AgAu₅ [P4/mmm, tetragonal], substitutional Cu impurity at the Ag site (CuAg), 1 out of 4; r2SCAN+rVV10; density of states N(E) averaged over approximately EF ± 0.4 eV 0.279 states/eV per atom